First-principles data

Pb2TiSnO6 (P4mm) was studied in DFT (r2SCAN), where its hole eff. mass (directional harmonic avg.) equals 0.684 mₑ. α-sodium metaaluminate (#166) (under biaxial strain of +1.2% in the (0001) plane) was studied in DFT (PBE), where its hole eff. mass (directional harmonic avg.) equals 2.165 mₑ, its strain energy equals 3.092 meV/atom and its average in-plane normal stress (+ tensile, − compressive) equals 4.447 GPa. ScInAlN₃ (#156) was studied in DFT (PBEsol) (remark: doubtful), where its hole eff. mass (directional harmonic avg.) equals 0.697 mₑ. Within DFT (PBEsol), BaSrHfZrO₆ (#47) (shear strain of +1.5% between the [001] and [010] directions) (remark: doubtful: the cells may differ in a second way, such as a distortion that only some of them made, so their differences needn't come from the stated change) is found to have a hole eff. mass (directional harmonic avg.) of 1.203 mₑ, a strain energy of -1.936 meV/atom and a τ_shear of 1.118 GPa. Sc₂ZnO₄ (#160) was studied in DFT (r2SCAN), where its hole eff. mass (directional harmonic avg.) equals 1.103 mₑ. Si₅C₄Ge (#82) was studied in rev-vdW-DF2, where its hole eff. mass (directional harmonic avg.) equals 0.646 mₑ. Within PBE+D3, norsethite BaMgC₂O₆ (#166) (under biaxial strain of +1.5% in the (101̄0) plane) (remark: doubtful) is found to have a hole eff. mass (directional harmonic avg.) of 1.933 mₑ. Within SCAN, Ge3N2O3 (Cmc21) is found to have a hole eff. mass (directional harmonic avg.) of 1.012 mₑ. zircon-type BVO (uniaxial strain ∥ [110]: -2.4%) was studied in DFT (LDA), where its hole eff. mass (directional harmonic avg.) equals 0.737 mₑ, its strain energy equals 0.660 meV/atom and its σ (uniaxial, tension positive) equals -0.619 GPa. B₆PN₅ (#157) was studied in DFT (PBE), where its hole eff. mass (directional harmonic avg.) equals 0.664 mₑ. CdZnIn₄O₈ (#216) was studied in DFT (PBE) (remark: doubtful), where its hole eff. mass (directional harmonic avg.) equals 3.810 mₑ. A free-standing 2D crystal of antimony(III) telluride (Sb₂Te₃) was studied in DFT (PBEsol) (remark: doubtful), where its hole eff. mass (directional harmonic avg.) equals 0.670 mₑ. HfZr₃O₈ (#25) (ε_biax = +2.4% in the (100) plane, all other strains zero) was studied in DFT (r2SCAN) (remark: doubtful), where its hole eff. mass (directional harmonic avg.) equals 1.507 mₑ. YLuO₃ (#167) was studied in DFT (r2SCAN), where its hole eff. mass (directional harmonic avg.) equals 0.803 mₑ. Sc2YAlO6 (P-6m2) was studied in DFT (LDA) (remark: doubtful), where its hole eff. mass (directional harmonic avg.) equals 2.528 mₑ. β-lutetium pyrosilicate (under biaxial strain of +2% in the (001) plane) was studied in DFT (PBE) (remark: doubtful), where its hole eff. mass (directional harmonic avg.) equals 2.071 mₑ and its strain energy equals 6.532 meV/atom.